Simulation summary

Q: What does r²SCAN+rVV10 give for RhTeBr in P3m1, No. 156?
A: The hole eff. mass (ab plane) is 1.6 m₀ and the m_h* along c is 1.3 m₀.

Q: What does r2SCAN give for SrNbRuAs2 in I-4m2, No. 119 (remark: metallic, and in good metals electrons carry most of the heat)?
A: The Pugh's ratio B/G is 4.34, the longitudinal sound velocity is 4.10 km/s, the transverse sound velocity is 1.72 km/s, the mean sound velocity v_m is 1.95 km/s, the Debye temperature is 209 K and the κ_L,min is 0.55 W/m-K.

Task: estimate the r2SCAN result for MgZr4C2Bi in P-6m2, No. 187.
Answer: average volume per atom 19.0 Å³ per atom

Q: What does r²SCAN+rVV10 shifted to the HSE06 gap give for CsBSe3 in Cc, No. 9?
A: The energy at which direct absorption first reaches 1 per micrometre is 2.80 eV, the calculated absorption onset energy minus bandgap is 0.16 eV, the energy at which direct absorption first reaches 10 per micrometre is 3.09 eV, the direct-transition absorption coefficient α(589 nm) is 0.00 per μm and the limiting efficiency of a 0.5-micrometre-thick solar cell based on the direct absorption spectrum is 6.6 %.

Q: What does r2SCAN give for LaZnAsN in P6_3mc, No. 186?
A: The average atomic basin volume of lanthanum from Bader analysis is 21.1 Å3, the average atomic basin volume of zinc from Bader analysis is 14.7 Å3, the average atomic basin volume of arsenic from Bader analysis is 29.3 Å3 and the average atomic basin volume of nitrogen from Bader analysis is 16.6 Å3.

Q: What does r²SCAN+U+rVV10 give for PbMnGe2Cl8 in P-1, No. 2?
A: The calculated smallest direct gap is 3.55 eV and the calculated band-gap energy (incl. SOC) is 2.96 eV.

Task: estimate the r2SCAN result for Ti2V2Mo in C2/m, No. 12.
Answer: net spin moment 0.00 μB per atom

Task: estimate the r2SCAN result for RbPuS4 in P4/nbm.
Answer: Pu atomic magnetic moment μ(Pu) 4.75 μB